Formula  Symmetry  Theory  Result
Cs2Ga2O(BO3)2  P-31c  HSE06  calculated least direct gap 5.89 eV
TiRu8Ge3Si4  Pm-3m  revTPSS  density 9.52 g/cm³; states at Fermi level 0.19 per eV per atom